Computed values

SnMgP2 in I-42d, No. 122 (temperature: 900, carriers: electrons, doping: 19) was studied in r2SCAN, where its AMSET electron mobility along the second-best axis at 900 K equals 38 cm²/Vs, its POP share of the total electron scattering rate at 900 K (pure crystal) equals 90 %, its 1/τ_POP (electrons, pure crystal, 900 K) equals 90.1 per ps, its μe (n = 10¹⁹ cm⁻³, 900 K, AMSET) equals 29 cm²/Vs, its AMSET n-type conductivity at 900 K for n = 10¹⁹ cm⁻³ equals 47 S/cm and its AMSET power factor at 900 K and optimal electron doping along the most favourable axis equals 43.8 μW/(cm K²).